According to rev-vdW-DF2, an In2P2Sr(11-20) slab (space group No. 194) (film thickness 8.3 Å) (remark: doubtful: it includes the strain energy of another functional's geometry) has a surface energy of 0.9 J/m^2.
At the PET-OMAD-S (machine-learned potential) level, a CNNbTa(11-20) slab (space group No. 160) (film thickness 6.3 Å) shows a surface energy of 3.0 J/m^2.
At the MACE-MPA-0+D3(BJ) (machine-learned potential) level, In2SeTe (space group No. 160) shows a lowest q = 0 optical phonon frequency ν_opt (minus sign if imaginary) of 36.47 cm⁻¹.
At the DFT-PBE level, a Ge2Sn(11-20) slab (space group No. 164) (slab thickness 8.6 Å, H-passivated) shows a calculated lowest direct bandgap of 0.734 eV.